Simulation summary

HSE06+BSE predicts that 4H-SiC (biaxially strained by +3% in the (10-10) plane) has a 589 nm refractive index with excitonic contributions included of 2.737. Experimentally, unstrained SiC (4H, P63mc) has a refractive index of 2.7 (298 K).
TASK predicts that hexagonal TiN (titanium nitride) [#189] (in the unit cell of TiO) has a D(E) averaged from about 0.2 eV below to about 0.2 eV above E_F of 0.600 states/eV per atom.
r²SCAN predicts that monoclinic ordered Cd0.75Hg0.25S0.25Se0.75 [#6] has a volumetric mass density of 5.951 g/cm3, a mean distance to the closest neighbouring atom of 2.604 Å, an a of 7.019 Å, a unit cell dimension b of 4.307 Å, a unit-cell parameter c of 7.447 Å and a lattice angle β of the conventional cell of 90.03 degrees.
PET-OMat-S (machine-learned potential) gives monoclinic Li2ZnThTe4 (lithium zinc thorium telluride) [#10] (remark: without LO-TO splitting) a highest Γ-point phonon frequency of 267 cm-1.